DFT results

CdThSnBr8 (I-4); optB86b-vdW; density 5.16 g/cm³; energy above competing phases 64 meV/atom
Np₂Ru₂Sn (P4/mbm); DFT-PBE; density 13.10 g/cm³; energy above competing phases 22 meV/atom; cohesive energy 5.53 eV/atom; states at Fermi level 2.44 per eV per atom
CeGa₂Rh₃ (P6/mmm); DFT-PBE; density 9.35 g/cm³; energy above competing phases -32 meV/atom; cohesive energy 5.22 eV/atom; states at Fermi level 1.13 per eV per atom
F₆K₂RhTl (R3); DFT-r2SCAN; density 4.82 g/cm³; cohesive energy 3.85 eV/atom
B₁₂NaO₅Si₂ (C2/m); r2SCAN+rVV10; density 2.70 g/cm³; cohesive energy 6.30 eV/atom
Cl₂La₂Sn (R-3m); r2SCAN+rVV10; density 4.78 g/cm³; energy above competing phases 77 meV/atom; cohesive energy 4.82 eV/atom
Br₂Mn (P2/m); r2SCAN+rVV10; density 4.64 g/cm³; energy above competing phases 31 meV/atom; cohesive energy 3.33 eV/atom; vs measured: Br2Mn (P-3m1): density 4.38 g/cm³ (given as specific gravity), cohesive energy 3.09 eV per atom (heats of formation)
Ca7N (C2/m); r2SCAN+rVV10; density 1.79 g/cm³; cohesive energy 2.85 eV/atom; states at Fermi level 0.77 per eV per atom
Cl₄H₄NP (P2₁); PBE+D3; density 1.73 g/cm³
In₂LiNi (Fm-3m); DFT-r2SCAN; density 7.64 g/cm³; energy above competing phases 27 meV/atom; cohesive energy 3.03 eV/atom; states at Fermi level 0.25 per eV per atom
CrSiTi (P4/nmm); DFT-r2SCAN; density 4.91 g/cm³; cohesive energy 4.80 eV/atom; states at Fermi level 0.56 per eV per atom
Si3H(NH2)NCl7 (P1); r2SCAN+D4; density 1.83 g/cm³; energy above competing phases 65 meV/atom
GeO₄Th₃ (P-3m1); DFT-r2SCAN; density 9.60 g/cm³; energy above competing phases 308 meV/atom; cohesive energy 7.20 eV/atom; states at Fermi level 0.03 per eV per atom
CrSb3O6 (C2); r2SCAN+U; density 6.41 g/cm³; energy above competing phases 306 meV/atom
B₂Si₂Ta₃Zr₃ (Pm); DFT-PBE; density 9.57 g/cm³; energy above competing phases 132 meV/atom; cohesive energy 7.12 eV/atom; states at Fermi level 0.48 per eV per atom
ClH₂O₂Y (P2₁/m); r2SCAN+rVV10; density 3.76 g/cm³; energy above competing phases -57 meV/atom; cohesive energy 5.03 eV/atom
Cs₂O₆PbTe (Fm-3m); r2SCAN+rVV10; density 7.57 g/cm³; energy above competing phases 173 meV/atom; cohesive energy 3.67 eV/atom; states at Fermi level 0.55 per eV per atom
PbTcO4 (I41/a); DFT-r2SCAN; density 6.85 g/cm³; cohesive energy 4.89 eV/atom; states at Fermi level 0.111 per eV per atom
CaMgPb (Pnma); DFT-r2SCAN; density 5.42 g/cm³; energy above competing phases -87 meV/atom; cohesive energy 2.78 eV/atom; states at Fermi level 0.04 per eV per atom
Au₄Mn (I4/m); DFT-PBE; density 16.18 g/cm³; energy above competing phases -16 meV/atom; cohesive energy 3.29 eV/atom; states at Fermi level 0.33 per eV per atom; vs measured: density 16.7 g/cm³ (ordered tetragonal)
Ca₂CoO₆Sn (P2₁/c); DFT-PBE; density 5.08 g/cm³; energy above competing phases 103 meV/atom; cohesive energy 5.01 eV/atom
N₂Ta₃Zr (Pc); DFT-r2SCAN; density 13.24 g/cm³; energy above competing phases 50 meV/atom; cohesive energy 7.64 eV/atom; states at Fermi level 0.31 per eV per atom
Li3Sr2CrN4 (C2/c); DFT-r2SCAN; density 4.04 g/cm³; energy above competing phases 14 meV/atom; cohesive energy 3.96 eV/atom
CsLuTe₂ (P6₃/mmc); DFT-r2SCAN; density 6.06 g/cm³; energy above competing phases 18 meV/atom; cohesive energy 3.94 eV/atom
K2PtP2 (Cmcm); DFT-PBE; density 3.88 g/cm³; cohesive energy 3.42 eV/atom
CuI₃Zn (C222₁); r2SCAN+rVV10; density 5.30 g/cm³; energy above competing phases 4 meV/atom; cohesive energy 2.51 eV/atom
MoSi₂ (F222); DFT-PBE; density 6.22 g/cm³; energy above competing phases 26 meV/atom; cohesive energy 5.61 eV/atom; states at Fermi level 0.021 per eV per atom; vs measured: MoSi2 (I4/mmm): density 6310 kg/m³ (294 K)
Cu2N2IBr (Pmn21); DFT-r2SCAN; density 4.31 g/cm³; energy above competing phases 7 meV/atom; cohesive energy 3.52 eV/atom
As₂Fe₂Na (I4/mmm); DFT-r2SCAN; density 4.87 g/cm³; energy above competing phases -15 meV/atom; cohesive energy 3.53 eV/atom; states at Fermi level 0.14 per eV per atom
CrZr2NbN4 (P4/mmm); DFT-r2SCAN; density 7.12 g/cm³; energy above competing phases 104 meV/atom; cohesive energy 6.47 eV/atom; states at Fermi level 0.37 per eV per atom
4H-BaCrO3 (P63/mmc); DFT-r2SCAN; density 6.16 g/cm³; energy above competing phases 41 meV/atom; cohesive energy 5.45 eV/atom
As₂H₃I₄N (P1); r2SCAN+D4; density 4.02 g/cm³; energy above competing phases 80 meV/atom